Simulation summary

HSE06 on r2SCAN geometries run on amorphous InGaZnO4 of low density (4.75 g/cm³), Zn atom (bonded to 4 O; 2.88 Å from the defect) at interstitial H (charge +1; as a hydroxyl; nearest metals Ga at 2.4 Å, Ga at 2.6 Å, Zn at 2.7 Å, Zn at 2.9 Å and In at 3.2 Å) (remark: such values missed their lab check; a learned potential made the glass) finished: quadrupole coupling C_Q of ⁶⁷Zn = -26.8 MHz